Computed values

## CH2OH adsorbed on Mo(110) with a precoverage of 4.5 N(CH3)2 nm⁻², in-plane cell area 1.12 nm²
r2SCAN+rVV10//rev-vdW-DF2 results
remark: the same calculation in rev-vdW-DF2 missed its lab check on clean surfaces; the layer rearranges into a higher form than its reference, and a lower one may exist
E_form (ref. CH4(g), H2O(g), H2(g)): 1.14 eV
ΔE_ads relative to the clean surface (positive = weaker adsorption): 0.68 eV

## CH2CCCHCH2CHC adsorbed on Ir(111)
rev-vdW-DF2 results
remark: this method missed its lab check
formation energy with CH4(g) and H2(g) as reference states: 6.01 eV

## cyclic C(C(CH3)2)CHCHC(CH3)(O)CHCH adsorbed on Ru(10-11)
optB88-vdW//rev-vdW-DF2 results
remark: the same calculation in rev-vdW-DF2 missed its lab check
E_form (ref. CH4(g), H2O(g), H2(g)): 6.38 eV

## oxygen adatom on oxygen-precovered rhodium (111) (7.9 × 10¹⁴ preadsorbed atoms/cm²), in-plane cell area 1.01 nm²
optB88-vdW//rev-vdW-DF2 results
remark: the same calculation in rev-vdW-DF2 missed its lab check on clean surfaces
formation energy with H2O(g) and H2(g) as reference states: 1.28 eV
ΔE_ads relative to the clean surface (positive = weaker adsorption): 1.13 eV

## an interstitial N2 molecule in amorphous InGaZnO4 (cooled at 3 K/ps), at a site beside a void where it rests at charge 0 as an N2 molecule, with N bonded to no metal, and N bonded to no metal, Fermi level at the conduction band minimum, against N2 gas
HISS results
remark: a learned potential made the glass; not checked against measurements; without dispersion; one site in one model
defect formation energy E^f[X^q] for q = 0: 1.39 eV

## substitutional Cl at the O site in a-InGaZnO with In:Ga:Zn = 1:2:1, n-type limit (E_F at the CBM), ½Cl2 and ½O2 reservoirs, O site with pre-defect bonds Ga–O 1.84 and 1.93 Å, In–O 2.10 Å, Zn–O 2.30 Å
HSE06 (relaxed in HSE06) results
remark: a learned potential made the glass; not checked against measurements; one site in one model; includes a lasting rearrangement of the glass
defect formation energy E^f[X^q] for q = +1: 2.32 eV

## SiF2CH3–NiSi(010) adsorption system (nickel/silicon surface termination, Miller indices in the b < a < c setting)
optB88-vdW//rev-vdW-DF2 results
remark: the same calculation in rev-vdW-DF2 missed its lab check
energy of formation from CH4(g), SiH4(g), HF(g) and H2(g): -3.28 eV